Crystal, Symmetry, Case, Functional, CQ(⁶⁷Zn) [MHz], Atomic spin population (Voronoi partitioning) [electrons]
wurtzite ZnO, P63mc, "Ag on Zn's site next to Mg on Zn's site, charge +1, spin 1, about C1 symmetry, nucleus: Zn with 4 O at 1.95 to 2.03 Å, 3.31 Å from the atom with the most spin", r2SCAN on HSE06 geometries, 11.3, 0.006